Computed values

[PBE+D3(BJ)] ordered Zr0.5Ti0.5Se2 in P-3m1, No. 164: volumetric mass density = 5.633 g/cm^3, average nearest-neighbor distance ⟨dNN⟩ = 2.617 Å, lattice constant a = 3.616 Å, length of lattice vector c = 11.84 Å, mean distance between the selenium site and the 3 closest atoms = 2.617 Å